Simulation summary

Within rev-vdW-DF2, the elementary step MoO2(CH3)I* + H* → MoO2I* + CH4* on Mo(321) (remark: this method puts whole depositions too far uphill) is found to have an energy change of the surface reaction, each species adsorbed on its own of 0.63 eV. CH3CH(CH3)OH(ads) → CH3CH(CH2)OH(ads) + H(ads) on the Ru(0001) surface was studied in r2SCAN+rVV10//rev-vdW-DF2 (remark: not checked against measurements), where its energy change of the surface reaction, each species adsorbed on its own equals -0.37 eV.